Calculated properties

Compound; Case; Functional; Remark; Molecular adsorption energy (negative if bound) [eV]
amorphous HfO2 with 6.7 OH per nm²; "HfCl4 adsorbed on a full inhibitor layer of 1,2,4-triazole (bound by triazole + OH* → C2H2N3* + H2O; 4.2 per nm²), less one molecule per cell,, 1.19 nm² cell"; HSE06-D3(BJ)//r2SCAN+rVV10; "not checked against measurements; one patch of a glass that a learned potential made; the adsorbed precursor has a lower state, perhaps behind a barrier"; -1.53